Computed values

We ran r2SCAN+D3(BJ) on Nb3Se4Ta5 in I4mm and found that its energy of formation is -0.60 eV/atom.
We ran mBEEF on BeF6NaRb2 in Fm-3m and found that its energy of formation is -2.74 eV/atom.